Calculated properties

RPBE//rev-vdW-DF2 gives Al(CH3CH(CH2)CH3)Cp adsorbed on Al-terminated RuAl(100) (remark: the same calculation in rev-vdW-DF2 missed its lab check) a formation energy (against Al(s), CH4(g) and H2(g)) of 9.87 eV.
r²SCAN gives F on O's site in amorphous In-Ga oxide (In:Ga = 3:1) (at an O site originally bonded to Ga at 1.95 Å, In at 2.14 Å, In at 2.26 Å, In at 2.45 Å, Fermi level at the conduction band minimum, against ½F2 and ½O2) (remark: a learned potential made the glass; not checked against measurements; one site in one model) a formation energy (charge +1) of -1.31 eV.
HISS gives F on O's site in amorphous InGaZnO4 of low density (4.75 g/cm³) (at an O site originally bonded to Ga at 1.86 Å, Ga at 1.89 Å, In at 2.23 Å, Fermi level at the conduction band minimum, against ½F2 and ½O2) (remark: a learned potential made the glass; not checked against measurements; one site in one model) a formation energy (charge +1) of -0.38 eV and a formation energy (charge -1) of -0.03 eV.
r²SCAN+rVV10//rev-vdW-DF2 gives surface-bound Mo(N(CH₃)₂) on molybdenum (321) (remark: the same calculation in rev-vdW-DF2 missed its lab check) a formation energy (against Mo(s), CH4(g), NH3(g) and H2(g)) of 1.04 eV.
r²SCAN+rVV10//rev-vdW-DF2 gives CH2CCCHCH2CHC adsorbed on Ir(111) (remark: the same calculation in rev-vdW-DF2 missed its lab check) a formation energy (against CH4(g) and H2(g)) of 6.60 eV.
r²SCAN+rVV10//rev-vdW-DF2 predicts that CH₃CH(CH₃)C(CH₃)CH₃_ads on ruthenium (101̄5) (remark: the same calculation in rev-vdW-DF2 missed its lab check) has a formation energy (against CH4(g) and H2(g)) of 2.77 eV.
rev-vdW-DF2 predicts that CHCHCHC on N/Rh(111) at an N precoverage of 4.0 atoms/nm² (1.01 nm² cell) (remark: this method missed its lab check on clean surfaces; the layer rearranges into a higher form than its reference, and a lower one may exist) has a formation energy (against CH4(g) and H2(g)) of 4.30 eV and a change in adsorption energy from the clean surface (positive if weaker) of 0.61 eV.
rev-vdW-DF2 predicts that Al(dmap) adsorbed on Cu(111) (dmap: 1-dimethylamino-2-propoxide) (remark: this method missed its lab check) has a formation energy (against Al(s), CH4(g), H2O(g), NH3(g) and H2(g)) of 2.12 eV.
DD-PBE0 predicts that an O-O dimer formed by self-trapped holes (peroxide, defect charge +2) in an amorphous oxide with cation ratio In:Ga:Zn = 3:1:2 (on atoms within a few Å of an O site at the top of the valence band, originally bonded to Ga at 1.97 Å, Zn at 1.97 Å, Zn at 2.01 Å, Zn at 2.03 Å, Fermi level at the conduction band minimum, against the perfect film) (remark: a learned potential made the glass; not checked against measurements, and a related check on crystals missed; one site in one model) has a formation energy (charge +2) of 3.39 eV.
r²SCAN gives the N_O defect in a-In-Ga-O (In/Ga = 1/5) (at an O site originally bonded to Ga at 1.80 Å, Ga at 1.85 Å, Ga at 1.95 Å, Fermi level at the conduction band minimum, against ½N2 and ½O2) (remark: a learned potential made the glass; not checked against measurements, and a related check on crystals missed; one site in one model) a formation energy (charge +1) of 6.56 eV and a formation energy (charge -1) of 4.18 eV.
HISS gives V_O near the a-HfO₂/1L-MoS₂ interface (4.2 Å into the amorphous HfO2 from interface 1, at a site bonded to 3 Hf, Fermi level at the VBM of monolayer MoS2, against O2 molecules) (remark: one site in one model; a lower structure may be missing; not checked against measurements) a formation energy (charge +2) of 0.57 eV.
HSE06 (relaxed in HSE06) gives a-In-Ga-Zn-O (In:Ga:Zn = 10:1:1) containing an F_i defect (at a site where it rests at charge -1 as a fluoride ion, with F bonded to Zn at 1.98 Å, In at 2.22 Å, In at 2.54 Å, Fermi level at the conduction band minimum, against ½F2) (remark: a learned potential made the glass; not checked against measurements; one site in one model) a formation energy (charge -1) of -3.02 eV.
optB88-vdW//rev-vdW-DF2 predicts that SiHCl on Si-terminated hexagonal MoSi₂(101̄1) (remark: the same calculation in rev-vdW-DF2 missed its lab check) has a formation energy (against SiH4(g), HCl(g) and H2(g)) of -1.68 eV.
RPBE//rev-vdW-DF2 predicts that SiBrCl/C49-TiSi₂(021) (Si-terminated, a < c < b) (remark: the same calculation in rev-vdW-DF2 missed its lab check; some starts fell apart, so it may be short-lived) has a formation energy (against HCl(g), SiH4(g), HBr(g) and H2(g)) of -1.59 eV.
HSE06 predicts that a-In-Ga-Zn-O (In:Ga:Zn = 1:3:2) containing an H_i defect (mean over 6 sites with 1 Ga + 1 Zn around the site, Fermi level at the conduction band minimum, against ½H2) (remark: a learned potential made the glass; not checked against measurements) has a formation energy (charge -1, counting only the hydride at -1) of 0.83 eV.
HISS gives a Si vacancy close to the interface of a Si₀.₅Ge₀.₅ epilayer pseudomorphically strained to Si(001) (0.7 Å into the Si0.5Ge0.5 from interface 1, at a site bonded to 2 Ge + 2 Si, Fermi level at the VBM of Si0.5Ge0.5, against Si) (remark: one site in one model; not checked against measurements) a formation energy (charge 0) of 3.93 eV, a formation energy (charge -1) of 4.36 eV and a formation energy (charge -2) of 5.18 eV.
optB88-vdW//rev-vdW-DF2 gives CH₃CH₂O_ads on tungsten (110) (remark: the same calculation in rev-vdW-DF2 missed its lab check) a formation energy (against CH4(g), H2O(g) and H2(g)) of -0.18 eV.
HSE06 (relaxed in HSE06) predicts that interstitial oxygen in amorphous gallium zinc oxide (Ga:Zn = 1:1) (at a site where it rests at charge 0 as a peroxide ion, with O bonded to Zn at 1.99 Å, Ga at 2.01 Å, and O bonded to Ga at 1.89 Å, Fermi level at the conduction band minimum, against ½O2) (remark: a learned potential made the glass; not checked against measurements, and a related check on crystals missed; one site in one model; includes a lasting rearrangement of the glass) has a formation energy (charge -1) of -0.09 eV and a formation energy (charge -2) of -1.70 eV.
DD-PBE0 gives the F_O defect in a-In-Zn-O (In/Zn = 2/1) (at an O site originally bonded to Zn at 1.89 Å, Zn at 1.98 Å, In at 2.15 Å, In at 2.18 Å, Fermi level at the conduction band minimum, against ½F2 and ½O2) (remark: a learned potential made the glass; not checked against measurements; one site in one model) a formation energy (charge +1) of -0.82 eV and a formation energy (charge -1) of 0.93 eV.
RPBE//rev-vdW-DF2 gives SiHI₂/NiSi(111) with mixed Ni/Si termination (remark: the same calculation in rev-vdW-DF2 missed its lab check; some starts fell apart, so it may be short-lived) a formation energy (against HI(g), SiH4(g) and H2(g)) of -1.67 eV.
rev-vdW-DF2 gives SiClN(C(CH3)(NCH(CH3)2))(CH(CH3)2) adsorbed on Si-terminated NiSi2(111) (remark: this method missed its lab check) a formation energy (against CH4(g), NH3(g), SiH4(g), HCl(g) and H2(g)) of 4.45 eV.
r²SCAN predicts that one Cl atom replacing one O atom in amorphous In-Ga-Zn oxide (In:Ga:Zn atomic ratio 5:1:3) (at an O site originally bonded to Zn at 2.10 Å, In at 2.10 Å, In at 2.12 Å, In at 2.33 Å, Fermi level at the conduction band minimum, against ½Cl2 and ½O2) (remark: a learned potential made the glass; not checked against measurements; one site in one model) has a formation energy (charge +1) of 1.06 eV.
r²SCAN gives one N atom replacing one O atom in amorphous In-Ga-Zn oxide (In:Ga:Zn atomic ratio 1:2:1) (at an O site originally bonded to Ga at 1.88 Å, Ga at 1.93 Å, Ga at 1.98 Å, Fermi level at the conduction band minimum, against ½N2 and ½O2) (remark: a learned potential made the glass; not checked against measurements, and a related check on crystals missed; one site in one model) a formation energy (charge +1) of 5.12 eV.
rev-vdW-DF2 gives SiCH₃ on CsCl-structured RuSi(110), mixed Ru/Si termination (remark: this method missed its lab check) a formation energy (against CH4(g), SiH4(g) and H2(g)) of -0.45 eV.